Computed values

Compound, Space group, System, Method, Remark, Result
monoclinic ZrO2, P21/c, "Nb on Zr's site next to Si on Zr's site, charge -1, spin 1, about C1 symmetry, nucleus: O with 1 Si at 1.69 Å, 1 Zr at 2.16 Å and 1 Nb at 2.26 Å, 2.26 Å from the atom with the most spin", DD-PBE0 on HSE06 geometries, -, isotropic ¹⁷O hyperfine coupling a 1.67 MHz; axial ¹⁷O hyperfine coupling b (A∥ = a + 2b) -1.81 MHz; quadrupole coupling eQVzz/h of ¹⁷O -3.97 MHz; net spin on the atom (in its Voronoi cell) 0.059 electrons
hafnium(IV) oxide, "Pca21, orthorhombic", "H–La defect pair (H_i–La_Hf), charge +1, spin 1/2, about C1 symmetry, nucleus: O with 1 O at 2.07 Å, 2 Hf at 2.09 to 2.11 Å and 1 La at 2.30 Å, with the most spin", r²SCAN on HSE06 geometries, "a lower, rearranged state exists; the electron may be partly the host's own; in a test radical the isotropic part was over 25% off the all-electron value", isotropic ¹⁷O hyperfine coupling a -82.3 MHz; axial ¹⁷O hyperfine coupling b (A∥ = a + 2b) -80.7 MHz
alpha-Al2O3, R-3c, "C on Al's site next to a vacancy of Al, charge +1, spin 3/2, about C1 symmetry, nucleus: O with 3 Al at 1.87 to 1.94 Å, 9.38 Å from the atom with the most spin, mean of 2 alike", PBEsol on HSE06 geometries, a state with opposed spins is lower; the ground state is unsure, isotropic ¹⁷O hyperfine coupling a -8.27 MHz; axial ¹⁷O hyperfine coupling b (A∥ = a + 2b) -28.8 MHz; quadrupole coupling eQVzz/h of ¹⁷O -8.22 MHz; net spin on the atom (in its Voronoi cell) 0.563 electrons
HfZrO4, Pc, "W on Hf's site next to a vacancy of Zr, polar orthorhombic phase, Hf and Zr in alternate (001) planes, charge -3, spin 1/2, about C1 symmetry, nucleus: O with 1 W at 2.09 Å, 2 Zr at 2.14 to 2.38 Å and 1 Hf at 2.23 Å, 2.09 Å from the atom with the most spin", DD-PBE0 on HSE06 geometries, -, isotropic ¹⁷O hyperfine coupling a 0.13 MHz; axial ¹⁷O hyperfine coupling b (A∥ = a + 2b) -5.07 MHz; quadrupole coupling eQVzz/h of ¹⁷O -1.69 MHz; net spin on the atom (in its Voronoi cell) 0.044 electrons